Calculated properties

crystal, symmetry, method, electron effective mass [mₑ]
Si3As3N, P63/m, revTPSS, 0.29